Computed values

Compound  Symmetry  System  Functional  Remark  Result  expt.
Ga2Al2SiO8  C2/m  -  GGA-PBEsol  -  bulk modulus B0 184 GPa  -
CoPtNi  -  film with its surfaces parallel to the (001) planes, ~13 Å slab cut parallel to the {0001} planes of the hexagonal parent structure  GGA-PBEsol  -  electronic DOS in a window of about ±0.2 eV centered on the Fermi energy 1.275 states/eV per atom; degree of spin polarisation around EF -68.70 %; maximum spin magnetic moment on a single atom 1.904 Bohr magnetons  -
Mg7La  P4/mmm  neutral Mg vacancy (site 2 of 4), under +2% of biaxial strain in the (001) plane, 64-atom cell, La-rich  MACE-MPA-0 (machine-learned potential)  -  defect formation enthalpy ΔHf 1.37 eV  -
Mo2CoS4  C2/m  (001) surface, 5.4 Å film  GGA-PBE  -  surface energy σ 1.59 J/m2  -
CrOBr (chromium oxybromide)  -  2D slab  LDA  -  maximum spin magnetic moment on a single atom 2.770 Bohr magnetons  -
orthorhombic YInSc2N4  Pmm2  -  GGA-PBE  -  direction-averaged hole mass mh (harmonic mean) 0.469 m0; energy of mixing ΔE_mix (reference states: YScN2 and InScN2, both in space group Pmmn) 3.563 meV per atom  -
hexagonal HfN (hafnium nitride)  P63/mmc  (10-10) face, 13.6 Å slab  GGA-PBE  -  electronic DOS in a window of about ±0.2 eV centered on the Fermi energy 0.336 states/eV per atom  -
rhombohedral MoIr  R-3m  neutral iridium vacancy, 32-atom simulation cell, Ir-rich chemical potentials  r²SCAN+SOC  doubtful: it includes the strain energy of another functional's geometry  defect formation enthalpy ΔHf 3.13 eV  -
(11-20) trigonal TaNbN surface  P3m1  4.6 Å slab  GGA-PBEsol  -  surface energy σ 2.90 J/m2  -
hexagonal Au2InGa2  P63/mmc  neutral boron in an interstitial position, relative to the pure elements, supercell of 30 atoms  PET-MAD-S 1.6 (machine-learned potential)  -  defect formation enthalpy ΔHf 2.46 eV  -
Al3As2Sb  Imm2  (100) surface, 4.1 Å film  GGA-PBEsol  -  surface energy σ 0.61 J/m2  -
orthorhombic ZrGeTe4  Cmc21  bismuth atom occupying a tellurium lattice site (site 1 of 4), 1 out of 24  LDA  doubtful: it includes the strain energy of another functional's geometry  substitution energy 0.68 eV  -
ZrTiN2  P4/mmm  (110) surface, 11.1 Å film  GGA-PBE  -  mean nearest-neighbour distance 2.166 angstrom; slab thickness d between the centres of the outermost atoms 9.038 angstrom; shortest interatomic distance d_min 2.052 angstrom  -
fluorite CdF2  Fm-3m  (110) surface, 15.2 Å film  GGA-PBEsol  -  E_vac − E_VBM 7.37 eV  CdF2 (Fm-3m): ionisation energy 11.7 eV (photoemission threshold, Ar-sputtered and annealed surface, UPS)
SrBaNb2O6  Fm-3m  neutral Sr interstitial, 30-atom cell  GGA-PBE  -  electronic DOS in a window of about ±0.4 eV centered on the Fermi energy 0.273 states/eV per atom  -
(110) chalcopyrite copper aluminum disulfide surface  -  5.6 Å slab  GGA-PBEsol  -  E_vac − E_VBM 5.71 eV  -